the protolytic elimination of H2 from SiHI2N(CH3)2 + HI to form SiI3N(CH3)2 in the gas phase was studied in ωB97X-D3(BJ), where its Si-I distance (new bond in the first product) equals 2.41 Å, its Si-I Mayer bond order (new bond in the first product) equals 1.18, its Hirshfeld charge on the Si in the first product equals 0.25 e, its H-H distance (new bond in the second product) equals 0.76 Å and its H-H Mayer bond order (new bond in the second product) equals 1.00.